Computed values

Crystal  Case  Theory  Remark  Result
bare Ru(0001) surface  reaction Ru(tmm)(CO)3 → Ru(tmm)(CO)2* + CO* (Ru(tmm)(CO)3 = tricarbonyl(trimethylenemethane)ruthenium) at a full inhibitor layer of (dimethylamino)trimethylsilane (bound by SiMe3(NMe2) → SiC5H14N* + ½ H2; 1.9 per nm²), less one molecule per cell,, supercell area 1.57 nm², p_gas = 10 Pa  transition-state theory on r²SCAN+rVV10  not checked against measurements; no saddle was found; the product can fall back, so it assumes a further step that takes 1 s; the products lie above the transition state; with estimated vibrations  log10 of the net rate per site in s⁻¹, ignoring competing reactions (150 °C) -3.0; log10 of the net rate per site in s⁻¹, ignoring competing reactions (250 °C) -2.4; log10 of the net rate per site in s⁻¹, ignoring competing reactions (350 °C) -2.0
a-SiO2 slab with 4.1 surface OH per nm²  reaction O-H* + WCl5 → O-WCl4* + HCl at a full inhibitor layer of acetic acid (bound by AcOH + OH* → C2H3O2* + H2O; 3.4 per nm²), supercell area 1.45 nm², p_gas = 10 Pa  transition-state theory on HSE06-D3(BJ)//r²SCAN+rVV10  not checked against measurements; one patch of a glass that a learned potential made; the slab has a lower form; with estimated vibrations  log10 of the net rate per site in s⁻¹, ignoring competing reactions (250 °C) -15.0; log10 of the net rate per site in s⁻¹, ignoring competing reactions (400 °C) -11.7; log10 of the net rate per site in s⁻¹, ignoring competing reactions (550 °C) -9.6
bare Mo(110) surface  reaction MoCl5 → MoCl4* + Cl* at a full inhibitor layer of p-toluidine (bound by toluidine → C7H8N* + ½ H2; 2.0 per nm²), supercell area 1.54 nm², p_gas = 10 Pa  transition-state theory on r²SCAN+rVV10  not checked against measurements; no saddle was found; the adsorbed precursor is ionized, so this holds only at about one per cell; the inhibitors move aside, over an unknown barrier; the product can fall back, so it assumes a further step that takes 1 s; the products lie above the transition state; with estimated vibrations  log10 of the net rate per site in s⁻¹, ignoring competing reactions (250 °C) -2.8; log10 of the net rate per site in s⁻¹, ignoring competing reactions (400 °C) -2.5; log10 of the net rate per site in s⁻¹, ignoring competing reactions (550 °C) -2.2
bare W(110) surface  reaction Hf(NMe2)4 → Hf(NMe2)3* + NMe2* (Hf(NMe2)4 = tetrakis(dimethylamido)hafnium) at a full inhibitor layer of methoxytrimethylsilane (bound by SiMe3(OMe) → SiC4H11O* + ½ H2; 2.7 per nm²), supercell area 1.48 nm², p_gas = 10 Pa  transition-state theory on rev-vdW-DF2//r²SCAN+rVV10  not checked against measurements; the inhibitors move aside, over an unknown barrier; the product can fall back, so it assumes a further step that takes 1 s; with estimated vibrations  log10 of the net rate per site in s⁻¹, ignoring competing reactions (150 °C) -28.9; log10 of the net rate per site in s⁻¹, ignoring competing reactions (250 °C) -24.7; log10 of the net rate per site in s⁻¹, ignoring competing reactions (350 °C) -22.9
a-HfO2 slab with 6.7 surface OH per nm²  reaction O-H* + HfCp(NMe2)3 → O-Hf(C5H5)(NMe2)2* + HNMe2 (HfCp(NMe2)3 = (cyclopentadienyl)tris(dimethylamido)hafnium) at a full inhibitor layer of pivalic acid (bound by tBuCOOH + OH* → C5H9O2* + H2O; 3.3 per nm²), supercell area 1.19 nm², p_gas = 10 Pa  transition-state theory on HSE06-D3(BJ)//r²SCAN+rVV10  not checked against measurements; a surface atom is drawn up, over an unknown barrier; an unconfirmed saddle; one patch of a glass that a learned potential made; with estimated vibrations  log10 of the net rate per site in s⁻¹, ignoring competing reactions (150 °C) -31.7; log10 of the net rate per site in s⁻¹, ignoring competing reactions (250 °C) -27.0; log10 of the net rate per site in s⁻¹, ignoring competing reactions (350 °C) -23.8
amorphous Si3N4 with 4.3 F and 4.3 NH per nm²  reaction RuO4 → RuO4* (in which the surface's N-Si bond parts), 1.16 nm² cell, gas at 10 Pa  transition-state theory on optB88-vdW//r²SCAN+rVV10  r2SCAN+rVV10 missed its lab check on sticking probabilities; its edge-sharing tetrahedra may be unusually reactive; one patch of a glass that a learned potential made; the product can fall back, so it assumes a further step that takes 1 s; the slab has a lower form; with estimated vibrations  log10 of the net rate per site in s⁻¹, ignoring competing reactions (150 °C) -11.7; log10 of the net rate per site in s⁻¹, ignoring competing reactions (250 °C) -12.0; log10 of the net rate per site in s⁻¹, ignoring competing reactions (350 °C) -12.2; log10 of the net rate per site in s⁻¹, ignoring competing reactions (450 °C) -12.3
H-terminated Si(100)-(2×1), one H per surface dimer atom  reaction PH2(tBu) → PH(tBu)* + H* (opening one of the surface's Si-Si bonds; PH2(tBu) = (tert-butyl)phosphine), supercell area 1.18 nm², p_gas = 10 Pa  transition-state theory on HSE06-D3(BJ)//r²SCAN+rVV10  r2SCAN+rVV10 missed its lab check on sticking probabilities; the product can fall back, so it assumes a further step that takes 1 s  log10 of the net rate per site in s⁻¹, ignoring competing reactions (150 °C) -8.0; log10 of the net rate per site in s⁻¹, ignoring competing reactions (250 °C) -7.6; log10 of the net rate per site in s⁻¹, ignoring competing reactions (350 °C) -8.4; log10 of the net rate per site in s⁻¹, ignoring competing reactions (450 °C) -9.0
Cu2O(100) with 5.6 bridging OH per nm² (a model of copper's native oxide)  reaction [C6H6N]* + Hf(NMe2)4 → NMe2* + [C6H6N]Hf(NMe2)3 (Hf(NMe2)4 = tetrakis(dimethylamido)hafnium) at a full inhibitor layer of aniline (bound by aniline + OH* → C6H6N* + H2O; 4.2 per nm²), less one molecule per cell,, 1.43 nm² cell, gas at 10 Pa  transition-state theory on r²SCAN+rVV10  not checked against measurements; a higher saddle may lie on the way; an unconfirmed saddle; in the adsorbed product the ligand only bridges to the surface; the separated products may be too high; with estimated vibrations  log10 of the net rate per site in s⁻¹, ignoring competing reactions (150 °C) -27.4; log10 of the net rate per site in s⁻¹, ignoring competing reactions (250 °C) -23.4; log10 of the net rate per site in s⁻¹, ignoring competing reactions (350 °C) -20.7
pristine (100) surface of TiN  reaction [C2H5O]* + Ru(dmbd)(CO)3 → [C2H5O]Ru(dmbd)(CO)2* + CO (Ru(dmbd)(CO)3 = tricarbonyl(2,3-dimethylbutadiene)ruthenium) at a full inhibitor layer of ethanol (bound by EtOH → C2H5O* + ½ H2; 6.7 per nm²), supercell area 1.78 nm², p_gas = 10 Pa  transition-state theory on rev-vdW-DF2//r²SCAN+rVV10  not checked against measurements; from a constrained structure, not a true saddle; the final products' energy is unknown; with estimated vibrations  log10 of the net rate per site in s⁻¹, ignoring competing reactions (150 °C) -67.8; log10 of the net rate per site in s⁻¹, ignoring competing reactions (250 °C) -55.5; log10 of the net rate per site in s⁻¹, ignoring competing reactions (350 °C) -47.1
amorphous TiO2 with 4.1 OH per nm²  reaction O-H* + MoCl5 → O-MoCl4* + HCl at a full inhibitor layer of acetylacetone (enol) (bound by Hacac + OH* → C5H7O2* + H2O; 2.0 per nm²), less one molecule per cell,, 1.46 nm² cell, gas at 10 Pa  transition-state theory on rev-vdW-DF2//r²SCAN+rVV10  not checked against measurements; one patch of a glass that a learned potential made; with estimated vibrations  log10 of the net rate per site in s⁻¹, ignoring competing reactions (250 °C) 4.1; log10 of the net rate per site in s⁻¹, ignoring competing reactions (400 °C) 4.1; log10 of the net rate per site in s⁻¹, ignoring competing reactions (550 °C) 4.0
bare Cu(111) surface  reaction Ru(EtCp)2 → C14H17Ru* + H* (by C-H scission; Ru(EtCp)2 = bis(ethylcyclopentadienyl)ruthenium) at a full inhibitor layer of hexafluoroacetylacetone (enol) (bound by Hhfac → C5HO2F6* + ½ H2; 2.7 per nm²), supercell area 1.48 nm², p_gas = 10 Pa  transition-state theory on optB88-vdW//r²SCAN+rVV10  not checked against measurements; assumes that the H is carried off; the inhibitors move aside, over an unknown barrier; with estimated vibrations  log10 of the net rate per site in s⁻¹, ignoring competing reactions (150 °C) -9.4; log10 of the net rate per site in s⁻¹, ignoring competing reactions (250 °C) -7.7; log10 of the net rate per site in s⁻¹, ignoring competing reactions (350 °C) -6.5
amorphous Al2O3 with 7.2 OH per nm²  reaction [C2H3O2]* + Ru(EtCp)2 → EtCp* + [C2H3O2]Ru(EtCp)* (Ru(EtCp)2 = bis(ethylcyclopentadienyl)ruthenium) at a full inhibitor layer of acetic acid (bound by AcOH + OH* → C2H3O2* + H2O; 5.4 per nm²), 1.11 nm² cell, gas at 10 Pa  transition-state theory on ωB97M-V//r²SCAN+rVV10  not checked against measurements; crowded by its periodic images; from a constrained structure, not a true saddle; one patch of a glass that a learned potential made; the final products' energy is unknown; the reference layer relaxed to a lower form; the slab has a lower form; with estimated vibrations  log10 of the net rate per site in s⁻¹, ignoring competing reactions (150 °C) -54.9; log10 of the net rate per site in s⁻¹, ignoring competing reactions (250 °C) -44.9; log10 of the net rate per site in s⁻¹, ignoring competing reactions (350 °C) -38.1
bare Pt(111)  reaction Hf(NMe2)4 → C8H23HfN4* + H* (by C-H scission; Hf(NMe2)4 = tetrakis(dimethylamido)hafnium) at a full inhibitor layer of bis(dimethylamino)dimethylsilane (bound by SiMe2(NMe2)2 → SiC6H17N2* + ½ H2; 1.2 per nm²), 1.67 nm² cell, gas at 10 Pa  transition-state theory on optB88-vdW//r²SCAN+rVV10  not checked against measurements; an unconfirmed saddle; assumes that the H is carried off; other bonds change too; with estimated vibrations  log10 of the net rate per site in s⁻¹, ignoring competing reactions (150 °C) 2.1; log10 of the net rate per site in s⁻¹, ignoring competing reactions (250 °C) 0.5; log10 of the net rate per site in s⁻¹, ignoring competing reactions (350 °C) -0.5